formula	space group	case	method	remark	result
Al atom adsorbed on Mo(110) at an Al precoverage of 14.3 nm⁻²	-	in-plane cell area 1.75 nm²	rev-vdW-DF2	this method missed its lab check on clean surfaces	ΔE_f (reference: Al(s)) -0.02 eV
Mg on Ga's site near the interface of amorphous Al2O3 on amorphous InGaZnO4	-	0.2 Å into the amorphous InGaZnO4 from interface 2, at a site bonded to 5 O, Fermi level at the VBM of amorphous InGaZnO4, against hcp Mg and α-Ga	HISS	one site in one model; a hybrid's energy for a metal is a doubtful reference; not checked against measurements	E_f (q = +1) -3.08 eV; E_f (q = 0) -0.56 eV; E_f (q = -1) 1.56 eV
BH₂ adsorbed on the Ir(111) surface with 3.1 preadsorbed acetylacetonate ligands per nm²	-	1.61 nm² cell, acac: acetylacetonate	optB88-vdW//rev-vdW-DF2	the same calculation in rev-vdW-DF2 missed its lab check on clean surfaces; the layer rearranges into a lower form than its reference; an adsorbed state may be short-lived; the layer has a lower arrangement that the search missed; the search may have missed a lower arrangement of the layer	formation energy relative to BH₃(g) and H₂(g) -1.67 eV
cyclo[C(CHC)CHCHCHCH]* on Al-terminated Ni₂Al₃(101̄1)	-	-	optB88-vdW//rev-vdW-DF2	the same calculation in rev-vdW-DF2 missed its lab check	formation energy relative to CH₄(g) and H₂(g) 6.59 eV
tin on the gallium site near the interface of a-Al₂O₃ on a-InGa₃Zn₂O₈	-	1.1 Å into the amorphous InGa3Zn2O8 from interface 1, at a site bonded to 4 O, Fermi level at the VBM of amorphous InGa3Zn2O8, against grey Sn and α-Ga	r2SCAN	one site in one model; not checked against measurements	E_f (q = +1) -0.64 eV
interstitial O near the interfaces of the ZrO₂/SiO₂/Si(001) structure	-	0.9 Å into the amorphous SiO2 from interface 1, the upper (001) face of Si against SiO2, bonded to 2 Si at charge +1, bonded to 2 Si at charge -2, Fermi level at the VBM of Si, against O2 molecules	HISS	one site in one model; its rebonding leaves an atom further out short of a bond; the defect moves or rebonds away from this site; not converged with the cell's size; not checked against measurements	E_f (q = +1) -1.44 eV; E_f (q = 0) -1.18 eV; E_f (q = -1) -0.29 eV
atomic H adsorbed on Rh(211) precovered with 1.7 hfac per nm²	-	1.78 nm² cell, hfac: hexafluoroacetylacetonate	optB88-vdW//rev-vdW-DF2	the same calculation in rev-vdW-DF2 missed its lab check on clean surfaces; the layer has a lower arrangement that the search missed; the search may have missed a lower arrangement of the layer	reaction energy of formation from gaseous H₂ -0.50 eV
O vacancy near the interface of nitrided SiO2 on 4H-SiC(11-20)	-	2.6 Å into the amorphous SiO2 from interface 1, at a site bonded to 2 Si, Fermi level at the VBM of 4H-SiC, against O2 molecules	r2SCAN	one site in one model; not checked against measurements	E_f (q = 0) 5.42 eV
Hf(cyclo[CCHCHCHCH])(N(CH3)2)3 adsorbed on Si-terminated HfSi(210) (axes b < c < a)	-	-	r2SCAN+rVV10//rev-vdW-DF2	the same calculation in rev-vdW-DF2 missed its lab check; an adsorbate's ring lies on the surface, and has nearly left its metal	E_f (vs. Hf(s), CH₄(g), NH₃(g), H₂(g)) 7.63 eV
HCOO on Ru(0001) with 2.9 preadsorbed PF₃ per nm²	-	in-plane cell area 1.02 nm²	RPBE//rev-vdW-DF2	the same calculation in rev-vdW-DF2 missed its lab check on clean surfaces	formation energy taking H₂O(g), CH₄(g) and H₂(g) as reference states 1.64 eV; E_ads − E_ads(clean surface), positive if weaker 0.07 eV
Al(C₂H₅)Br on Al-terminated D0₂₃-ZrAl₃(110)	-	-	rev-vdW-DF2	this method missed its lab check	E_f (vs. Al(s), HBr(g), CH₄(g), H₂(g)) -0.99 eV
adsorbed H atom on the Si-terminated NiSi₂(111) surface precovered with 1.7 PF₃/nm²	-	in-plane cell area 1.15 nm²	rev-vdW-DF2	this method missed its lab check on clean surfaces; an adsorbed state may be short-lived	reaction energy of formation from gaseous H₂ -0.31 eV; E_ads − E_ads(clean surface), positive if weaker -0.03 eV
atomic Co adsorbed on Al/Co-terminated CoAl(110) precovered with 6.6 Cl per nm²	-	in-plane cell area 0.91 nm²	r2SCAN+rVV10//rev-vdW-DF2	the same calculation in rev-vdW-DF2 missed its lab check on clean surfaces; the energy of spin polarization is rev-vdW-DF2's; the slab's lower magnetic state isn't used	ΔE_f (reference: Co(s)) 1.16 eV
C interstitial near the amorphous SiO₂/amorphous InGaZnO₄ interface	-	1.4 Å into the amorphous InGaZnO4 from interface 2, bonded to 1 Ga + 2 O at charge +2, bonded to 2 O + 1 Zn at charge 0, Fermi level at the VBM of amorphous InGaZnO4, against graphite	HSE06	one site in one model; includes a wider rearrangement of the stack; the defect moves or rebonds away from this site; not converged with the cell's size; not checked against measurements	E_f (q = 0) 1.94 eV
V_O defect in the interface region of HfO₂ on GaN(0001)	-	3.5 Å inside the a-HfO₂ layer, measured from interface 2 with the N-face (0001̄) of GaN, site bonded to 4 Hf atoms, with the Fermi level at the GaN VBM and the O₂ molecule as the chemical-potential reference	r2SCAN	one site in one model; not checked against measurements	E_f (q = +1) 3.82 eV; E_f (q = 0) 6.52 eV
O interstitial near the o-Hf₀.₅Zr₀.₅O₂(100)/a-SiO₂ interface	-	0.4 Å into the orthorhombic Hf0.5Zr0.5O2 from interface 1, bonded to 1 Hf + 2 O at charge +2, bonded to 1 Hf + 1 Si + 1 Zr at charge -2, Fermi level at the VBM of orthorhombic Hf0.5Zr0.5O2, against O2 molecules	HSE06	one site in one model; its depth differs with its charge; not checked against measurements	E_f (q = +1) -0.22 eV
HfCp2N adsorbed on Hf/N-terminated HfN(100)	-	-	r2SCAN+rVV10//rev-vdW-DF2	the same calculation in rev-vdW-DF2 missed its lab check; an adsorbate's ring lies on the surface, and has nearly left its metal	E_f (vs. Hf(s), CH₄(g), NH₃(g), H₂(g)) 8.59 eV
Pt(CH₃)₂(CO) adsorbate on Pt(111)	-	-	RPBE//rev-vdW-DF2	the same calculation in rev-vdW-DF2 missed its lab check	E_f (vs. Pt(s), CH₄(g), H₂O(g), H₂(g)) 3.40 eV
V_N defect in the interface region of Al₂O₃ on Al₀.₂₅Ga₀.₇₅N(0001)	-	0.9 Å into the Al0.25Ga0.75N from interface 2, the N face, (000-1), of Al0.25Ga0.75N against Al2O3, at a site bonded to 1 Al + 3 Ga, Fermi level at the VBM of Al0.25Ga0.75N, against N2 molecules	HSE06	one site in one model; not checked against measurements	E_f (q = +2) -1.07 eV; E_f (q = +1) -0.07 eV; E_f (q = 0) 3.59 eV; E_f (q = -1) 7.64 eV
Ti(CH₃CH(CH₃)OH)(NH₂)/TiN(100) (N/Ti-terminated)	-	-	optB88-vdW//rev-vdW-DF2	the same calculation in rev-vdW-DF2 missed its lab check; some starts fell apart, so it may be short-lived	formation energy with Ti(s), CH₄(g), H₂O(g), NH₃(g) and H₂(g) as reference species 1.18 eV
CH₂N(CH)CH₂CH₂N on Co/Si-terminated CoSi₂(110)	-	-	r2SCAN+rVV10//rev-vdW-DF2	the same calculation in rev-vdW-DF2 missed its lab check	formation energy taking CH₄(g), NH₃(g) and H₂(g) as reference states 4.03 eV
CH₂ on Al/Cu-terminated η2-CuAl(001) (axis setting b < c < a)	-	-	RPBE//rev-vdW-DF2	the same calculation in rev-vdW-DF2 missed its lab check	formation energy relative to CH₄(g) and H₂(g) 1.00 eV
O_i defect in amorphous In-Ga-Zn oxide, cation ratio In:Ga:Zn = 5:1:3	-	where, in charge state 0, a peroxide bond joins an O bound to Zn (2.03 Å) and In (2.18, 2.65 Å) with an O bound to In (2.10, 2.16 Å), E_F at the conduction band bottom, referenced to half the energy of O₂	DD-PBE0	a learned potential made the glass; not checked against measurements, and a related check on crystals missed; a single hole may be bound too weakly; one site in one model	E_f (q = -1) 0.28 eV
F-doped amorphous Ga-Zn-O (one F_O, Ga:Zn = 2:1)	-	averaged over sites, E_F = CBM, ½F₂ and ½O₂ references	DD-PBE0	a learned potential made the glass; not checked against measurements	E_f (q = +1) 0.47 eV; E_f (q = -1) -0.04 eV
cubic AlIr	Pm3̄m, #221	Vac_Ir[0] defect	PBEsol on r2SCAN geometries	not checked against measurements	formation energy relative to bulk Ir 0.62 eV
COH adsorbed on the Al-terminated NiAl(100) surface	-	-	optB88-vdW//rev-vdW-DF2	the same calculation in rev-vdW-DF2 missed its lab check; some starts fell apart, so it may be short-lived	formation energy taking CH₄(g), H₂O(g) and H₂(g) as reference states 1.62 eV
oxygen vacancy (V_O) in amorphous indium silicon oxide with In:Si = 14:1	-	mean of 19 O sites each with 4 In nearest neighbours, E_F = E_CBM, ½O₂ reference	HSE06	a learned potential made the glass; not checked against measurements	E_f (q = +2) 1.85 eV
Ga vacancy near the Al₂O₃/In₀.₅Ga₀.₅As(110) interface	-	1.0 Å into the In0.5Ga0.5As from interface 1, the upper (110) face of In0.5Ga0.5As against Al2O3, at a site bonded to 3 As + 1 O, Fermi level at the VBM of In0.5Ga0.5As, against α-Ga	r2SCAN	one site in one model; the defect moves or rebonds away from this site; not converged with the cell's size; not checked against measurements	E_f (q = +3) 2.86 eV
interstitial hydrogen near the interface between HfO₂ and Ge(001)	-	0.1 Å into the Ge from interface 2, the lower (001) face of Ge against HfO2, bonded to 1 O at charge +1, bonded to 1 O at charge -1, Fermi level at the VBM of Ge, against H2 molecules	HISS	one site in one model; includes a wider rearrangement of the stack; the H stays a proton, with its electrons on the stack's own atoms; not checked against measurements	E_f (q = 0) 0.34 eV; E_f (q = -1) 0.96 eV
an O vacancy in amorphous In-Ge oxide (In:Ge = 5:1)	-	mean over sites, Fermi level at the conduction band minimum, against ½O2	HSE06 (relaxed in HSE06)	a learned potential made the glass; not checked against measurements; some of its traps are shallow in r2SCAN, and may ionise in a larger cell; at some sites another trap is over 1 eV lower	E_f (q = 0) 3.03 eV
Si vacancy near the SiO₂/Si(111) interface	-	3.8 Å inside the Si as measured from interface 2, site with 4 bonds to Si, E_F = 0 (VBM of Si), relative to elemental Si	HISS	one site in one model; a nearby site is lower; a lower state of another sort isn't counted; not checked against measurements	E_f (q = +1) 4.19 eV; E_f (q = -1) 5.47 eV
O interstitial in amorphous In₂O₃	-	at a site where it rests at charge 0 as a peroxide ion, with O bonded to In at 2.20 Å, In at 2.49 Å, In at 2.58 Å, In at 2.65 Å, and O bonded to In at 2.21 Å, In at 2.27 Å, In at 2.31 Å, Fermi level at the conduction band minimum, against ½O2	HSE06 (relaxed in HSE06)	a learned potential made the glass; not checked against measurements, and a related check on crystals missed; one site in one model	E_f (q = -2) -0.23 eV